Simulation summary

crystal  system  method  remark  BE(Co 2p3/2) relative to the Fermi edge with single-line experimental calibration [eV]
CoSi₂(111) (bare, Si-Co-Si termination)  surface Co atom (bonded to 7 Si, and to Zn of the adsorbate; 0.6 Å below the adsorbate-free surface's top heavy atom) beside reacted ZnMe2 (split into CH3Zn (on Co) and CH3 (on Si)), coverage = 0.91/nm2  RPBE ΔSCF on r2SCAN+rVV10 geometries  its lab check passed, but had no case like this; its calibration, in a metal, may not carry over; other products may be lower  778.46